[DFT-LDA] LiBiSbCl (R3m), at a pressure of 1 GPa: atomic volume = 29 A^3/atom
[rigid-ion Morse (force field)] ordered Zr₀.₂₅Ti₀.₇₅O₂ (Cm), [001], [010] shear strain component = +3%: strain energy per atom = 2.764 meV atom⁻¹, shearing stress = 2.426 GPa
[GGA-PBE] CsInTi₂O₆ (I-42m), at a pressure of 4 GPa: atomic volume = 12 A^3/atom
[r²SCAN] marcasite-type RuAs₂, (001) plane strained biaxially by +2%: lowest optical phonon frequency at Γ (imaginary shown as negative) = 129.2 cm^-1